Computed values

Task: estimate the rev-vdW-DF2 result for the surface reaction CH3C(O)2CHC(CH2)O_ads → CH3C(O)2CC(CH2)O_ads + H_ads on single-crystal Mo(111) (remark: this method missed its lab check).
Answer: activation barrier from the adsorbed reactant 0.86 eV

Task: estimate the r²SCAN+rVV10 result for a rearranged NH2- and NH-terminated amorphous Si3N4 surface at an adsorbed HF coverage of 3.4 nm⁻² (cell area 1.16 nm²) (remark: a rebuilt layer, which a real surface needn't reach; one patch of a glass that a learned potential made).
Answer: mean Bader charge (added F bonded to 1 Si) -0.89 e and mean F-Si bond length (added F bonded to 1 Si) 1.610 Å

Task: estimate the B3LYP-D4/C-PCM result for aqueous-phase Ge(GeH3)2F-H (dash indicates the target bond, before onset of attack).
Answer: Ge-H distance (bond to the leaving group) 1.546 Å

Q: What does r²SCAN+rVV10 give for O2/Ni(111), clean surface (coverage 1.20 per nm², reacted: split into 2 × O (on Ni), 1 O-O bond opened) (remark: this method missed its lab check; other products may be lower)?
A: The reactive adsorption energy from the gas (negative if exothermic) is -4.98 eV.

Task: estimate the rev-vdW-DF2 result for the surface reaction CH3C(CH)C(CH)CH3_ads → CH3C(C)C(CH)CH3_ads + H_ads on single-crystal Ru(10-11).
Answer: C-H distance in the transition state (breaking bond) 1.59 Å, magnitude of the transition state's imaginary frequency (rigid slab) 790 cm-1, net Bader charge on the adsorbate in the transition state -0.82 e and zero-point correction to the forward barrier -0.10 eV

Task: estimate the LDA result for hafnium-doped wurtzite AlN (6.25% of the cation sites) with 2.08% compensating cation vacancies ((0001) film, in-plane biaxial strain 0%, a single quasi-random Al44Hf3N48 configuration) (remark: not checked against measurements).
Answer: longitudinal sound speed along c at open circuit 9.38 km/s

Task: estimate the rev-vdW-DF2 result for the CH2CH* fragmentation step giving CH2* + CH* on an Co(0001) slab (remark: this method missed its lab check).
Answer: activation barrier from the adsorbed reactant 0.79 eV

Task: estimate the RPBE result for rhombohedral Al2O3 in R-3c, #167 (corundum lattice, balanced biaxial tensile strain parallel to (0001), unconstrained out of plane).
Answer: mean in-plane true stress (at 12% biaxial strain) 40.9 GPa and mean in-plane true stress (at 14% biaxial strain) 43.9 GPa

Task: estimate the ωB97M-V/C-PCM//B3LYP-D4 with no outer waters result for the formation of [In(C6H5N3)(H2O)5]³⁺ from [In(H2O)6]³⁺ and C6H5N3 in water with loss of H2O (ligand, in any protonation state: benzotriazole) (remark: the same calculation in ωB97M-V/SMD missed its lab check).
Answer: log10 of the binding constant at 25 °C 2.0

Q: What does DD-r²SCAN give for the point defect Te_O in monoclinic ZrO2 in P21/c, #14 (oxygen site having 3 zirconium neighbours, mean distance 2.09 Å, excess of spin-up over spin-down worth 0 μB at charge +8 and 1 μB at charge +7) (remark: it has rearranged away from the named sites; one charge is never the lowest (negative U); an unsure charge correction)?
A: The mass-weighted displacement ΔQ between the charge states (+8/+7) is 7.09 amu^½ Å and the largest displacement of an atom between the charge states (+8/+7) is 0.86 Å.

Q: What does B2GP-PLYP-D3(BJ)//ωB97X-D3(BJ) give for the gas-phase dissociation SiMe(vinyl) → SiMe + C2H3 (remark: not checked against measurements)?
A: The bond dissociation energy at 0 K is 3.63 eV.

Q: What does PBEsol give for the band of the O-H stretch of hydrogen-bonded OH bonded to Si (one mode per cell) at the reacting site before the step O-H* + O-HfCl3* → (O)2HfCl2* + HCl (earlier: HfCl4 binds at O-H and loses Cl as HCl) on a-SiO2 (4.1 OH/nm²) (simulation cell of 1.5 nm²) (remark: such values missed their lab check in r2SCAN+rVV10; one small patch, and a learned potential made the glass)?
A: The harmonic wavenumber is 3316 cm-1.

Q: What does HSE06 on r²SCAN geometries give for an O atom (bonded to 1 In, 2 Ga and 1 Zn; 2.31 Å from the defect) at interstitial H (charge -1; as H on metal; nearest metals Ga at 1.8 Å, In at 1.8 Å, Zn at 2.5 Å, In at 2.8 Å and Ga at 2.8 Å) in amorphous indium gallium zinc oxide with an atomic ratio of In:Ga:Zn = 4:2:3 (remark: such values missed their lab check; a learned potential made the glass; usually not the lowest form at this charge)?
A: The quadrupole coupling C_Q of ¹⁷O is -2.31 MHz.

Q: What does rev-vdW-DF2 with HSE06 band edges give for the point defect Hf_W in 2H-WS2 (using elemental reference phases for the atomic chemical potentials) (remark: not checked against measurements)?
A: The formation energy with Fermi level in mid gap is -1.24 eV and the most stable charge with Fermi level in mid gap is -2 e.

Q: What does r²SCAN+rVV10 give for a neutral N atom on P's site in H-covered InP(001)-2×2 (one H on each dimer, 1.39 nm² cell)?
A: The mean length of the N atom's bonds to the host (in the top atomic layer (a covered site)) is 2.17 Å, the mean length of the N atom's bonds to the host (in the top atomic layer (a threefold site next to one anion)) is 2.00 Å, the mean length of the N atom's bonds to the host (in the third atomic layer) is 2.20 Å, the mean length of the N atom's bonds to the host (in the fifth atomic layer) is 2.23 Å, the mean length of the N atom's bonds to the host (in the seventh atomic layer) is 2.22 Å and the mean length of the N atom's bonds to the host (in the ninth atomic layer) is 2.23 Å.

Q: What does scalar-relativistic LDA give for a pair of neutral Mg and Ti atoms in vacuum (lowest electronic state found, relative to the separated-atom limit) (remark: not checked against measurements)?
A: The interaction energy (1 Å apart) is 65.33 eV, the interaction energy (1.1 Å apart) is 42.46 eV, the interaction energy (1.2 Å apart) is 27.75 eV, the interaction energy (1.3 Å apart) is 18.47 eV, the interaction energy (1.4 Å apart) is 12.64 eV and the interaction energy (1.5 Å apart) is 8.829 eV.

Task: estimate the ωB97M-V//ωB97X-D3(BJ) result for gas-phase SiH2Cl2 activation by PtCl2(CO) through oxidative addition to yield Pt(SiH2Cl)Cl3(CO) (remark: this method missed its lab check on transition metals' reaction enthalpies; a species has a lower, rearranged form).
Answer: reaction enthalpy at 298 K -26.0 kJ/mol, Gibbs energy of reaction at 100 °C and 1 bar 38.5 kJ/mol, Gibbs energy of reaction at 200 °C and 1 bar 56.3 kJ/mol, Gibbs energy of reaction at 300 °C and 1 bar 74.0 kJ/mol and Gibbs energy of reaction at 400 °C and 1 bar 91.5 kJ/mol

Task: estimate the RPBE at r²SCAN's lattice result for the (S_O + Si_Hf) complex in m-HfO2 (C1-symmetric defect at the 4-fold O site, q = 0).
Answer: mean distance from Si to 2 O neighbours (for the defect's Si) 1.696 Å

Q: What does HSE06 give for interstitial Ge in diamond cubic Si in Fd-3m (charge +1, spin 1/2, about C3v symmetry, nucleus: Si with 4 Si at 2.35 to 2.36 Å, 4.51 Å from the atom with the most spin, mean of 3 alike) (remark: this charge is never the stable one; probably depends on the cell's size)?
A: The net spin on the atom (in its Voronoi cell) is 0.019 electrons, the net s spin on the atom (in its PAW sphere) is 0.006 electrons and the net p spin on the atom (in its PAW sphere) is 0.005 electrons.

Task: estimate the rev-vdW-DF2 result for CH2CHCHCHCCH(ads) → CHCHCHCHCCH(ads) + H(ads) on Al-terminated θ-phase CuAl2(001) (remark: this method missed its lab check).
Answer: activation barrier from the adsorbed reactant 1.33 eV and energy of the transition state relative to the gas-phase reactant -1.84 eV

Task: estimate the scalar-relativistic MP2 result for an isolated pair of neutral Be and V atoms (lowest electronic state found, relative to the separate atoms) (remark: not checked against measurements).
Answer: interaction energy (0.7 Å apart) 86.35 eV, interaction energy (0.8 Å apart) 50.92 eV, interaction energy (0.9 Å apart) 30.18 eV, interaction energy (1 Å apart) 18.42 eV, interaction energy (1.1 Å apart) 11.93 eV and interaction energy (1.3 Å apart) 5.753 eV

Task: estimate the r²SCAN on r²SCAN+rVV10 geometries result for a surface Ir atom (bonded to 9 Ir, and to C of the adsorbate; 0.2 Å above the adsorbate-free surface's top heavy atom) beside reacted COS (split into CO (on Ir) and S (on Ir)) on clean (111) surface of iridium (at a coverage of 0.98/nm²) (remark: other products may be lower).
Answer: Bader charge of Ir (ground state) 0.10 e and Bader charge of Ir (with the core hole, counting its charge) -0.06 e

Task: estimate the PBEsol on r²SCAN+rVV10 geometries result for a short-circuited Rh(111)/Hf0.5Zr0.5O2(001)/Rh(111) capacitor with a polar Pca2_1 film (8 cation layers thick, ordered alloy, fcc Rh strained to match the film, abrupt interfaces, single domain, polarization relative to cubic fluorite) (remark: the same calculation in r2SCAN+rVV10 missed its lab check; the electrode is strained by up to 5.4%; includes any change in the interface's bonding).
Answer: change in the electron barrier on polarization switching (pointing away from the electrode minus toward it) -0.23 eV

Q: What does HSE06 on r²SCAN geometries give for a Ga atom (bonded to 4 O; 3.97 Å from the defect) at an O vacancy holding two H (charge 0; as two H on metals; the missing O was bonded to 1 In and 2 Ga; nearest metals Ga at 1.8 Å, In at 2.1 Å, Ga at 2.5 Å, Zn at 3.3 Å and Ga at 3.4 Å) in amorphous In-Ga-Zn oxide (In:Ga:Zn = 2:3:1) (remark: such values missed their lab check; a learned potential made the glass)?
A: The quadrupole coupling C_Q of ⁷¹Ga is -13.2 MHz.

Task: estimate the PBEsol result for the point defect Fe_i in w-AlN (neutral charge state, spin magnetic moment 2 μB).
Answer: distance from Fe to N (the 3 nearest N) 2.00 Å, stretching force constant between Fe and N (the 3 nearest N) 9.1 eV/Å², distance from Fe to Al (the 3 nearest Al) 2.26 Å, stretching force constant between Fe and Al (the 3 nearest Al) 7.6 eV/Å², distance from Fe to Al (the 4th to 6th nearest Al) 2.31 Å and stretching force constant between Fe and Al (the 4th to 6th nearest Al) 7.1 eV/Å²

Q: What does LAK on r²SCAN geometries give for an O atom (bonded to 2 In, 1 Ga and 1 Zn; 3.39 Å from the defect) at interstitial H (charge -1; as a hydroxyl; nearest metals Zn at 2.4 Å, Ga at 2.4 Å, Ga at 2.5 Å, In at 2.7 Å and Zn at 2.7 Å) in amorphous InGaZnO4 (cooled at 270 K/ps) (remark: such values missed their lab check; a learned potential made the glass; the structure isn't a minimum in HSE06; it may ionize in a larger cell; metals trap two of the electrons, and in HSE06 such forms are almost never as stable as charge +1)?
A: The quadrupole coupling C_Q of ¹⁷O is -2.43 MHz.

Q: What does LAK on r²SCAN geometries give for a Ga atom (bonded to 4 O; 3.59 Å from the defect) at an O vacancy (charge 0; the missing O was bonded to 3 Ga; nearest metals Ga at 1.4 Å, Ga at 1.5 Å, Ga at 2.3 Å, Ga at 3.2 Å and Ga at 3.6 Å) in glassy Ga2O3 (remark: such values missed their lab check; a learned potential made the glass)?
A: The quadrupole coupling C_Q of ⁷¹Ga is -13.2 MHz.

Q: What does r²SCAN+rVV10 give for a surface W atom (bonded to 10 W, and to N of the adsorbate; 0.1 Å above the adsorbate-free surface's top heavy atom) beside reacted SiMe3(NHSiMe3) (split into C5H16NSi2 (on W) and CH3 (on W)) on clean (110) surface of tungsten (at a coverage of 0.88/nm²) (remark: other products may be lower)?
A: The shortest bond length W-W is 2.73 Å, the longest bond length W-W is 3.23 Å and the bond length W-N (to the adsorbate) is 2.26 Å.

Task: estimate the CCSD(T)//ωB97X-D3(BJ) result for the gas-phase ion-pair formation e⁻ + Rh(SiH3)(CO)2 → Rh(CO)2⁻ + SiH3⁺ + e⁻ (remark: not checked against measurements).
Answer: thermochemical threshold energy at 0 K 8.87 eV

Task: estimate the a mean-field microkinetic model on RPBE//rev-vdW-DF2 (worse than guessing on published processes) result for thermal atomic layer deposition of TaSi2 from TaI5, followed by SiHCl3 and then H2, on the Si-terminated TaSi2(10-12) surface (doses: 10 Pa for 2 s then 100 Pa for 10 s then 100 Pa for 10 s, with 5 s purges) (remark: this model missed its lab check; growth from the precursor alone may be false; saturation is unsure, as dense layers rebuild the surface; no growth of TaSi2; that may be false, as this functional puts deposition too far uphill; not yet steady).
Answer: net Si growth per cycle (100 °C) -0.030 atoms/nm² and net Ta growth per cycle (100 °C) 0.00 atoms/nm²

Q: What does transition-state theory on optB88-vdW//r²SCAN+rVV10 (no better than guessing on published processes) give for the initial uptake of (1-ethyl-1,4-cyclohexadiene)(ethylbenzene)ruthenium after the inhibitor ethanol (100 Pa; a full layer wherever it stays) on clean TiN(100) vs. a-SiO2 with 4.1 OH/nm² (precursor partial pressure 10 Pa) (remark: r2SCAN+rVV10 missed its lab check on sticking probabilities; first steps on ideal surfaces, not a film's selectivity; one patch of a glass that a learned potential made; the reference surface relaxed to a lower form; the slab has a lower form; this approach missed its lab check on selectivity; uptake on SiO2 is rough; uptake on TiN(100) may be too low)?
A: The log10 of the uptake rate on TiN(100) over that on SiO2 (150 °C) is -66.4.

Task: estimate the r²SCAN + Kubo-Greenwood on PBEsol geometries result for randomly placed Cl atoms on N sites in hexagonal TaN in P-6m2, #187 (24% of N sites, equivalent to 11.8 per 100 total lattice sites, no thermal vibrations, isotropic average) (remark: not checked against measurements; over 15% unsure, as the sampled cells differ; unreliable and perhaps mostly an artifact, as the method gives even the perfect crystal a sizable resistivity; the host has few or slow carriers, so it may be off severalfold; the lattice partly rebuilt itself on relaxing; a cell changed shape, which a film might not allow; not fully relaxed).
Answer: residual resistivity 236 μΩ cm and residual resistivity per defect concentration 20 μΩ cm per % of sites